DFT results

MgPbS2 (Pmmn) by vdW-DF-cx => theoretical band gap Eg 1.12 eV
Y2Co2O3S3 (P-4m2) by PW91 => N(E) within ~0.2 eV of EF 0.637 states/eV per atom, spin polarisation near the Fermi level -33.09 %, highest spin magnetic moment among all atomic sites 0.505 Bohr magnetons
germanium selenide, free-standing 2D crystal, +3% uniaxial strain along a shortest lattice vector by DFT-HSE06 (remark: doubtful: the k-points may have missed a band edge, or a crossing of bands) => CBM depth below vacuum 3.33 eV
ScTaO4 (I41/a) by DFT-PBE => static εr 54.1